First-principles data

We ran rev-vdW-DF2 + harmonic transition-state theory on inward diffusion of O at the Cu(100) surface (the most weakly bound atom of an adsorbed layer of 5.1 O atoms/nm² (3 per cell), with the others left on the surface, from its most stable site on the surface to that up to 2.15 Å deep) (remark: not checked against measurements) and found that its log₁₀ rate constant (s⁻¹) at 200 °C is -3.9, its log₁₀ rate constant (s⁻¹) at 300 °C is -0.9 and its log₁₀ rate constant (s⁻¹) at 400 °C is 1.1.